Computed values

Pca2₁ Hf0.5Zr0.5O2 with 6.25% Si on the cation sites, no applied stress, Hf15Zr15Si2O64 quasirandom supercell (one configuration), homogeneous reversal via polar-spacer layer interchange; PBEsol (remark: not checked against measurements; another path to the same state is lower); activation barrier for ferroelectric switching: 43.2 meV per formula unit
reaction Rh(cod)(Cp)* → Rh(cyclo[CH2CH2CHCHCH2CHCHCH])(Cp)* + H* on Rh(111), cod: 1,5-cyclooctadiene; optB88-vdW//rev-vdW-DF2 (remark: the same calculation in rev-vdW-DF2 missed its lab check); reaction barrier measured from the adsorbed reactant: 0.77 eV; transition-state level on the energy profile, with the gas-phase reactant as zero: -0.73 eV
CrB-type molybdenum monoboride, relaxed using the r2SCAN functional, c the shortest axis and b the longest; PBEsol + Boltzmann transport with a constant mean free path (remark: not checked against measurements); transverse ordinary magnetoresistance Δρ/ρ0 (three-axis mean, B × mean free path = 100 T·nm): 0.84 %; transverse ordinary magnetoresistance Δρ/ρ0 (three-axis mean, B × mean free path = 1000 T·nm): 24 %; longitudinal orbital magnetoresistance Δρ/ρ at Bℓ = 100 T nm, averaged over three axes: 0.47 %; longitudinal orbital magnetoresistance Δρ/ρ at Bℓ = 1000 T nm, averaged over three axes: 15 %
Hf0.5Zr0.5O2-on-SiO2 dielectric stack on the (001) surface of silicon, Si atom (bonded to 4 O at 1.62 to 1.64 Å; 1.8 Å into the amorphous SiO2 from the Si/SiO2 interface at the channel's upper face) in a stack; r2SCAN ΔSCF on HSE06 geometries (remark: atoms' shifts narrowly missed their lab check; one small model of the interface; the frozen core made Si's shifts 12% too large in test molecules; includes this model's interface dipole); Si 2p binding energy shift relative to the average inside the Si layer: 3.79 eV
HfZrO4 (space group Pc), interstitial O next to interstitial O, an ordered alloy, in its lowest form at each charge; r2SCAN (remark: not checked against measurements); E(2+/0) - E_VBM: 0.25 eV; pressure coefficient of the (+2/0) transition level relative to the valence band maximum: -16 meV/GPa; pressure coefficient of the energy separation from the (+2/0) level up to the CBM: 29 meV/GPa
heavily As-doped 4H-SiC (P6_3mc) with 2.08% substitution on the C sublattice (1.0×10²¹ cm⁻³), periodic neutral impurity centers of 3m symmetry, hexagonal site with a first shell of 4 Si, pristine r2SCAN lattice vectors, non-SOC calculation; TASK on r2SCAN geometries (remark: not checked against measurements; another form is close in energy, and other methods may prefer it; the Fermi level is uncertain); Fermi energy measured from the bottom of the conduction band: 0.353 eV
methylated a-SiO2 slab modeling SiOCH, bearing 2.8 Si-CH3 groups and 1.4 OH groups per nm², reaction Si(nBu)(OH)3 → C4H11O3Si* + H* (by O-H scission, opening one of the surface's Si-O bonds; Si(nBu)(OH)3 = butyltrihydroxysilane), slab cell with a surface area of 1.45 nm²; HSE06-D3(BJ)//r2SCAN+rVV10 (remark: r2SCAN+rVV10 missed its lab check on barriers; one patch of a glass that a learned potential made; the slab may have a lower form); surface reaction barrier starting from the adsorbed state: 0.88 eV; TS energy relative to separated reactants: -0.36 eV
pair of neutral Cu and Y atoms in vacuum, lowest-energy state found, ratio of the interatomic potential to the unscreened nuclear repulsion; scalar-relativistic r2SCAN (remark: not checked against measurements); screening function at an interatomic distance of 0.25 Å: 0.176; screening function at an interatomic distance of 0.3 Å: 0.136; screening function at an interatomic distance of 0.35 Å: 0.106; screening function at an interatomic distance of 0.4 Å: 0.0845; screening function at an interatomic distance of 0.45 Å: 0.0679; screening function at an interatomic distance of 0.5 Å: 0.0550
loss of one Cl atom from adsorbed SiCl3 to the Co/Si-terminated CoSi2(110) surface, leaving SiCl2* and Cl*; optB88-vdW//rev-vdW-DF2 (remark: the same calculation in rev-vdW-DF2 missed its lab check); reaction barrier measured from the adsorbed reactant: 0.17 eV
Ru(CH2CHCCH2)* → Ru* + CH2CHCCH2* on the Ru(10-15) surface; rev-vdW-DF2 (remark: this method missed its lab check); reaction barrier measured from the adsorbed reactant: 0.90 eV
reaction TiI* → Ti* + I* on Si/Ti-terminated C54-TiSi2(131) (axes a < b < c); r2SCAN+rVV10//rev-vdW-DF2 (remark: this method puts whole depositions too far uphill); energy change of the surface reaction, each species adsorbed on its own: 0.78 eV
cubic boron arsenide (space group F-43m), point defect Si_i, N_defect = 1e20 cm^-3, charge state +2, free-carrier scattering omitted; r2SCAN + T-matrix and Boltzmann transport (remark: this method missed its lab check on dopants that give free carriers); relative reduction in κph (300 K): 91 %; added lattice thermal resistivity Δ(1/κL) at room temperature: 6.8 m K/kW
a-SiC:H with 42 at.% H (modeled as Si40C44H60), reaction Si-Si + HF → Si-F + H-Si of one molecule with one Si-Si bond, scission of a representative 2.48 Å Si–Si bond, attacked end attached to 3 C and 1 Si, leaving end to 3 C and 1 Si at 99°, 107° and 110° relative to the scissile bond; transition-state theory on r2SCAN+rVV10 (remark: not checked against measurements; the glass is a bond-switching model; other bonds change too; the highest of 2 saddles; no tunnelling or back reaction); common logarithm of the preexponential factor A in s⁻¹ (T = 900 °C, zero-point contribution included): 12.3
the gas-phase dissociation C4H2 → C2H + C2H, parent molecule: butadiyne; B2GP-PLYP-D3(BJ)//ωB97X-D3(BJ) (remark: not checked against measurements); dissociation energy at 0 K: 7.25 eV
fluorinated monoclinic HfO2(-111), with 18.3 F per nm², Cl atom (bonded to Mo; one of 2 alike) of intact adsorbed MoO2Cl2, coverage 0.76 per nm²; r2SCAN on r2SCAN+rVV10 geometries (remark: the surface is metastable, as it has a lower form; a bond of the surface opens); initial-state Bader charge of Cl (no core hole): -0.39 e; Bader charge on core-ionised Cl, counting the hole's positive charge: 0.17 e; adsorbate Bader electron gain in the core-hole state (overstates charge transfer): 0.12; max–min spread in initial-state Cl 2p3/2 chemical shifts among like atoms: 0.20 eV
clean TiN(100) surface, reaction [C6H5N]H* + MoCp2H2 → [C6H5N]MoH(C5H5)2* + H2 (MoCp2H2 = bis(cyclopentadienyl)dihydridomolybdenum) at a full inhibitor layer of aniline (bound by aniline → C6H6N* + ½ H2; 4.5 per nm²), less one molecule per cell,, lateral cell area 1.78 nm², under 10 Pa of gas; transition-state theory on rev-vdW-DF2//r2SCAN+rVV10 (remark: not checked against measurements; a higher saddle may lie on the way; a spectator ligand has slipped on or left its metal; an unconfirmed saddle; with estimated vibrations); Arrhenius parameter Ea for the rate constant from the adsorbed state at 250 °C: 3.52 eV; base-10 logarithm of the unimolecular rate constant from the adsorbed state in s⁻¹ at 250 °C: -21.6; log10 of the reaction probability per impingement at T = 250 °C: -36.0